DFT results

With r2SCAN+rVV10, we obtain for SnAg3Te3 [#148] an E_form of -0.1 eV/atom.
With r2SCAN, we obtain for a (10-10) slab of Sn4Rh6B [#194] a surface formation energy of 1.4 J/m^2.
With Meep, on r2SCAN, we obtain for Al6Fe5Mn [#65] a dense L/S contrast of the mask of 92.5 % and a mask ΔBF between two pitches of 8.3 nm.
Calculations on PtZr3C [#63] with r2SCAN yield a magnetization M of 0.0 μ_B/atom.
Calculations on ZrCuKS3 [#63] with r2SCAN yield a maximum directional lattice thermal conductivity at 300 K from the Boltzmann transport equation with r2SCAN of 4.01 W/mK.
Calculations on LiCN [Pnma] with a fit to the RPA's screening (on r2SCAN's bands) yield an inverse screening radius of 1.26 Å⁻¹.
With r2SCAN, we obtain for SnLi2Se3 [#12] an E_form of -0.9 eV/atom.
Calculations on TiNbB2 [Amm2] with r2SCAN yield a phonon-limited resistivity at 300 K along the most conductive direction (r2SCAN, with any spin-orbit correction) of 7.35 micro-ohm cm.